We ran DFT-LDA on perovskite BaTiO3 with 1 La for Ba and 1 Na for Ba in 8 formula units (lowest arrangement found, stress-free, space group Cm, pseudocubic axes a ≤ b ≤ c) (remark: not checked against measurements; includes local shifts around the defects) and found that its mean polar displacement of Ti along a is 0.041 Å, its mean polar displacement of Ti along b is 0.071 Å and its mean polar displacement of Ti along c is 0.071 Å.
We ran optB88-vdW//rev-vdW-DF2 on the reaction HfCpCl3* → HfCl3* + (Cp)* on Si-terminated HfSi(210) (axes b < c < a) (remark: this method puts whole depositions too far uphill) and found that its reaction energy (each species adsorbed separately) is -0.06 eV.
We ran HISS on a near-interface Si vacancy, SiO2 on relaxed (001) Si0.75Ge0.25 (3.8 Å deep in Si0.75Ge0.25 from interface 1, site coordinated by 1 Ge and 3 Si) (remark: one site in one model; includes a wider rearrangement of the stack; the carrier is trapped on other atoms nearby; its rebonding leaves an atom further out short of a bond; the defect moves or rebonds away from this site; not converged with the cell's size; the same calculation in HSE06 missed its lab check) and found that its effective correlation energy U (charge -1) is -0.25 eV.
We ran HSE on Cr on Zr's site in monoclinic ZrO2 (space group P21/c) (charge 0, spin 1, about C1 symmetry, nucleus: O with 3 Zr at 2.06 to 2.15 Å, 2.8 Å from the atom with the most spin) and found that its net p spin on the atom (in its PAW sphere) is 0.005 electrons.
When a C atom (in C4H12NO3Si; bonded to 3 H and C; one of 2 alike) of the adsorbed product of the step O-SiH2(NEt2)* + O3 → O-SiH(NEt2)(OOOH)* (earlier: SiH2(NEt2)2 binds at O-H and loses NEt2 as HNEt2) on α-cristobalite SiO2(101) with 4.9 Q³ silanols/nm² (0.61 nm⁻² coverage) is calculated with HSE06 ΔSCF on r²SCAN+rVV10 geometries (remark: its lab check passed, but had no case like this; the product may have lower forms), the core-level C 1s binding energy (from the vacuum level of the adsorbate-free surface, calibrated to one measured line) is 290.25 eV.
We ran r²SCAN on polar orthorhombic (Pca21) HfO2 with La on 6.25% of the cation sites and compensating vacancies on 1.56% of the O sites (0% biaxially strained (001) film, disorder represented by a single Hf30La2O63 SQS, concerted polarization flip, polar and spacer layers exchanging roles) (remark: not checked against measurements) and found that its switching barrier is 37.7 meV per formula unit, its energy of the reversed state relative to the start, with the dopants left in place is 26.7 meV per formula unit and its spontaneous polarization (half the charge switched along c) is 41.3 μC/cm².
When gaseous Co(C7H9N)2(hfac)2 (C7H9N has SMILES CCc1ccncc1) (from the crystal with space group P21/c, 2 formula units per primitive cell, an ordered model of a disordered crystal) is calculated with r²SCAN on an unrelaxed geometry taken from a crystal, the energy of the S = 1/2 state relative to the S = 3/2 state is 43 kJ/mol and the energy of the S = 5/2 state relative to the S = 3/2 state is 219 kJ/mol.
We ran PBEsol on r²SCAN geometries on K migration by the vacancy mechanism in NiSi (space group Pnma) (on Si's site, paired with a vacancy of Si, axes b < a < c) (remark: the same calculation in r2SCAN missed its lab check; an upper bound) and found that its activation energy of diffusion at a fixed vacancy concentration is 0.27 eV.
When Hf-site La complexed with O-site C in monoclinic hafnium oxide (at the O site with 4 Hf neighbors (average distance 2.20 Å), spin moment 0 μB in the -1 charge state and 1 μB in the -2 charge state, with the -2 charge state in a metastable structure) is calculated with r²SCAN (remark: a lower electronic state was found; the host also self-traps holes; such energies were too low in their lab check), the vertical emission energy if radiative (hole capture at charge -2) is 1.21 eV.
We ran PBEsol on r²SCAN+rVV10 geometries on a free-standing (111) slab of monoclinic (P21/c) HfO2 with 6 cation layers (bare, 1 Al_Hf + 1 H_i per 49 Å² cell, dopants in the surface cation layer) (remark: the same calculation in r2SCAN+rVV10 missed its lab check) and found that its segregation energy from the film's middle (negative if favorable) is -0.996 eV per Al.
When Y on Si's site in α-Si3N4 (space group P31c) (on the 6c site with 4 N neighbours at a mean 1.74 Å) is calculated with DD-RSH-CAM, the distance from the Y atom to its nearest neighbour, N (charge -5) is 2.11 Å and the displacement of the Y atom from the lattice site (charge -5) is 0.52 Å.
When the reaction Cu* + Br* + Hacac(g) → Cu vacancy + Cu(acac)(g) + HBr(g) at a top Cu atom (originally bonded to 3 Br) on (110) surface of CuBr (1.78 nm^2 surface supercell) is calculated with RPBE//r²SCAN+rVV10 (remark: r2SCAN+rVV10 missed its lab check on which materials etch; the whole slab distorted, so it may not be the real surface), the overall reaction energy per atom removed is 2.10 eV.